DFT results

Lu at the Sc position in cubic Laves phase Ir2Sc (1 of 8 replaced) was studied in DFT-PBE, where its lattice constant a equals 7.419 Å, its mean distance from the doped site to its 16 nearest neighbours equals 3.129 Å and its change in volume per atom equals 0.541 %.

Within DFT-PBE, In4GaP5 [Cm] is found to have a lattice constant a of 7.188 Å, a lattice constant b of 4.154 Å, a lattice constant c of 17.14 Å, a density of 4.482 g/cm³, a mean distance to the nearest neighbour of 2.517 Å and a mean distance from In to its 4 nearest neighbours of 2.563 Å.

S at the Br position (next to 3 Pb) in SnPb2Br2I4 [P3m1] (1 of 8 replaced) was studied in PBE+D3(BJ), where its lattice constant a equals 4.448 Å, its lattice constant c equals 20.23 Å, its mean distance from the doped site to its 3 nearest neighbours equals 2.783 Å and its change in volume per atom equals -1.523 %.

O1-NiO2 [P-3m1] was studied in PBE+D3(BJ), where its lattice constant a equals 2.814 Å and its lattice constant c equals 4.428 Å.

Al at the Ta position in TaSi2C3 [P3m1] (1 of 4 replaced) was studied in DFT-PBEsol, where its lattice constant a equals 3.147 Å, its lattice constant c equals 7.981 Å, its mean distance from the doped site to its 4 nearest neighbours equals 2.009 Å and its change in volume per atom equals -1.471 %.

Within DFT-PBEsol, InCu3O2 (indium copper oxide) [R-3m] is found to have a lattice constant a of 5.733 Å, a lattice constant c of 9.730 Å, a density of 6.069 g/cm³, a mean distance to the nearest neighbour of 1.936 Å and a shortest distance between two atoms of 1.832 Å.

Within DFT-r2SCAN, VNbO4 (vanadium niobium oxide) [I41md] is found to have a lattice constant a of 6.625 Å, a lattice constant c of 6.021 Å, a density of 5.225 g/cm³, a mean distance to the nearest neighbour of 1.959 Å and a shortest distance between two atoms of 1.930 Å.

In4GaAs2Sb3 [Cm] was studied in DFT-PBE, where its lattice constant a equals 7.816 Å, its lattice constant b equals 4.514 Å and its lattice constant c equals 18.66 Å.